Calculated properties

* Au2InSnBi2(11-20) slab in R3m, slab thickness = 9.4 Å: r2SCAN meta-GGA (remark: doubtful: it includes the strain energy of another functional's geometry) surface energy γ 0.4 J/m2
* TaMoS2Se2 in P-6m2, neutral Se antisite on the Mo site, 24-atom host supercell: PBE+D3(BJ) density of electronic states g(E) within roughly 0.4 eV on either side of the Fermi level 0.521 states/eV per atom